First-principles data

Within r²SCAN, MgPd₈Ga₂ in C2/m is found to have an energy of formation of -0.51 eV per atom.
Sc₂Au₄Al₃ in Cmce was studied in r²SCAN, where its energy of formation equals -0.68 eV per atom.
Sr5Pt2Ag2 in Cmce was studied in r²SCAN, where its nearest neighbours (Pt–Pt) equals 2.84 Å, its nearest neighbours (Sr–Pt) equals 3.20 Å and its nearest neighbours (Sr–Ag) equals 3.30 Å.
CaCoTeO₅ in C2/c was studied in r²SCAN+U, where its net moment equals 0.00 μB per atom.
Within r²SCAN+rVV10, C8H22CeCl3O3 in P-1 is found to have an electrons per atom (filled shells, Ce 5d) of 1.2, a band centre from the valence band top (filled shells, Ce 5d) of -4.73 eV, an electrons per atom (filled shells, Ce 4f) of 1.2, a band centre from the valence band top (filled shells, Ce 4f) of -0.30 eV, an electrons per atom (filled shells, H 1s) of 0.6 and a band centre from the valence band top (filled shells, H 1s) of -6.06 eV.
Within r²SCAN, SrInSn₃ in Pnma is found to have a mean Bader charge (Sr) of 1.40 e, a mean Bader charge (In) of -0.01 e and a mean Bader charge (Sn) of -0.46 e.
Within r²SCAN shifted to the HSE06 gap with spin–orbit coupling, LiHgNpO5 in C2/c is found to have a refractive index at 589 nm (along b) of 2.21, a refractive index at 589 nm (at 3° from a) of 2.29 and a refractive index at 589 nm (nearly perpendicular to the ab plane) of 2.40.
La2Ir2Zn in C2/c was studied in r²SCAN, where its states at the Fermi level equals 0.38 per eV per atom.
ScRhAu4 in C2/m was studied in r²SCAN, where its mean Bader basin volume (Sc) equals 10.0 Å³, its mean Bader basin volume (Rh) equals 16.8 Å³ and its mean Bader basin volume (Au) equals 18.8 Å³.
Within r²SCAN, Fe₂PtCu in P4/mmm is found to have a states at the Fermi level of 0.53 per eV per atom.
BaAg₂TeSe₄ in I222 was studied in r²SCAN+rVV10, where its field gradient Vzz (Ag) equals -12.7 ×10²¹ V/m², its field gradient's asymmetry (Ag) equals 0.47, its field gradient Vzz (Ba) equals -2.10 ×10²¹ V/m², its field gradient's asymmetry (Ba) equals 0.94, its quadrupole coupling size (Ba) equals 12.0 MHz and its highest NQR line (Ba) equals 6.83 MHz.
Zr₂GaN in R3̄m was studied in r²SCAN, where its elastic constant (C11) equals 280 GPa, its elastic constant (C12) equals 76.4 GPa, its elastic constant (C13) equals 106 GPa, its elastic constant (C33) equals 233 GPa, its elastic constant (C44) equals 89.9 GPa and its elastic constant (C14) equals 40.6 GPa.